## pristine Al(111), ordered monolayer of the phosphonic acid C4H11O3P (R-PO(OH)2 → RPO3H* + ½ H2, R = butyl), 3.63 molecules/nm², 1 per cell
optB88-vdW on rev-vdW-DF2 geometries results
remark: not checked against measurements; a thicker slab binds a little more weakly
SAM formation energy per molecule vs the unfunctionalized surface and gas-phase precursor (negative if exothermic): -3.05 eV

## bare tetragonal SrTiO3(001), SrO-ended, ordered monolayer of the carboxylic acid C7H6O2 (R-COOH → RCOO* + H*, R = phenyl, H* on a surface anion), 2.2 molecules/nm², 2 per cell
rev-vdW-DF2 results
remark: not checked against measurements
SAM formation energy per molecule vs the unfunctionalized surface and gas-phase precursor (negative if exothermic): -2.67 eV
ΔE_rxn per unit area (vs uncoated surface + gas, negative if exothermic): -5.9 eV/nm²

## bare Ag(111), ordered monolayer of the thiol C11H22S (R-SH → RS* + ½ H2, R = undec-10-enyl), 4.63 molecules per nm², 1 per cell
rev-vdW-DF2 results
remark: not checked against measurements; without the metal adatoms that real thiolates bind
SAM formation energy per molecule vs the unfunctionalized surface and gas-phase precursor (negative if exothermic): -1.53 eV
ΔE_rxn per unit area (vs uncoated surface + gas, negative if exothermic): -7.1 eV/nm²

## pristine Cu(110), ordered monolayer of the thiol C4H10S (R-SH → RS* + ½ H2, R = butyl), 4.46 molecules/nm², 2 per cell
rev-vdW-DF2 results
remark: not checked against measurements; without the metal adatoms that real thiolates bind; a thicker slab binds a little more weakly
SAM formation energy per molecule vs the unfunctionalized surface and gas-phase precursor (negative if exothermic): -1.79 eV
ΔE_rxn per unit area (vs uncoated surface + gas, negative if exothermic): -8.0 eV/nm²

## ZrO2(-111) (monoclinic, clean surface), ordered monolayer of the alcohol C10H5F17O (R-OH → RO* + H*, R = 1H,1H,2H,2H-perfluorodecyl, H* on a surface anion), 2.25 molecules/nm², 1 per cell
r2SCAN+rVV10 on rev-vdW-DF2 geometries results
remark: not checked against measurements
SAM formation energy per molecule vs the unfunctionalized surface and gas-phase precursor (negative if exothermic): -2.50 eV

## uncoated RuAl(110) substrate, ordered monolayer of the carboxylic acid C7H5F9O2 (R-COOH → RCOO* + ½ H2, R = 1H,1H,2H,2H-perfluorohexyl), 2.28 molecules/nm², 2 per cell
rev-vdW-DF2 results
remark: not checked against measurements; r2SCAN+rVV10's magnetism here may be an artefact
SAM formation energy per molecule vs the unfunctionalized surface and gas-phase precursor (negative if exothermic): -1.69 eV
ΔE_rxn per unit area (vs uncoated surface + gas, negative if exothermic): -3.9 eV/nm²
work function of the bare surface: 4.95 eV

## bare w-ZnO(10-10), ordered monolayer of the thiol C6H5F9S (R-SH → RS* + H*, R = 1H,1H,2H,2H-perfluorohexyl, H* on a surface anion), 2.98 molecules/nm², 1 per cell
optB88-vdW on rev-vdW-DF2 geometries results
remark: not checked against measurements
SAM formation energy per molecule vs the unfunctionalized surface and gas-phase precursor (negative if exothermic): -2.65 eV

## pristine Rh(111), ordered monolayer of C6H6O (R-OH → RO* + ½ H2, R = phenyl), 4.02 molecules/nm², 2 per cell
BEEF-vdW on rev-vdW-DF2 geometries results
remark: not checked against measurements; a ring has leant over, and binds through its carbons
SAM formation energy per molecule vs the unfunctionalized surface and gas-phase precursor (negative if exothermic): -0.42 eV

## uncoated TiC(100) substrate, ordered monolayer of the carboxylic acid C7H6O2 (R-COOH → RCOO* + ½ H2, R = phenyl), 3.06 molecules/nm², 2 per cell
optB88-vdW on rev-vdW-DF2 geometries results
remark: not checked against measurements
SAM formation energy per molecule vs the unfunctionalized surface and gas-phase precursor (negative if exothermic): -1.51 eV

## bare hexagonal La2O3(0001), ordered monolayer of the phosphonic acid C6H7O3P (R-PO(OH)2 → RPO3H* + H*, R = phenyl, H* on a surface anion), 3.74 molecules per nm², 2 per cell
r2SCAN+rVV10 on rev-vdW-DF2 geometries results
remark: not checked against measurements; protons moved, so the layer isn't quite the equation's product; includes a rearrangement of the surface
SAM formation energy per molecule vs the unfunctionalized surface and gas-phase precursor (negative if exothermic): -4.21 eV